DFT results

Task: estimate the r2SCAN meta-GGA result for S substituting for Si at the coincidence interface of B20 CoSi(001) with Ru(0001) (area per solute 0.96 nm², surface cell ratio 5:15, relative rotation 11.6°, residual Ru strain 2.5% / -1.4%) (remark: not checked against measurements; an idealized interface, with no sites tried inside the Ru; the host has moments that may be an artifact; the interface was relaxed in a higher electronic state).
Answer: E$_{seg}$ at the most stable segregation site, relative to a substitutional site in bulk CoSi (negative if bound) -1.20 eV